Computed values

1. GeSb2Te4 (R3m), Bi substituting for Sb (site 2 of 2), 1 in 8: r²SCAN+rVV10 substitutional energy -0.27 eV
2. ordered NiGe₀.₅Si₀.₅ (Pmn2₁, No. 31): DFT (PBE) formation energy per atom -0.40 eV atom⁻¹
3. GaAl₃N₃P (P3m1, No. 156): DFT (PBE) elastic tensor component C33 283.5 GPa, elastic tensor component C44 63.95 GPa, isotropic Poisson ratio (VRH) 0.282, Vickers hardness (empirical model) 10.84 GPa, polycrystalline longitudinal sound velocity 8.154 km s⁻¹, speed of sound (shear waves, polycrystal) 4.494 km s⁻¹
4. silicon dioxide (SiO₂), slab model of the (0001) surface, about 9 Å thick, with Se for the outermost O: DFT (PBE) mean nearest-neighbor separation 1.687 Å, thickness between the outermost atoms 10.35 Å, shortest interatomic distance between a substituted site and the remainder of the film 2.081 Å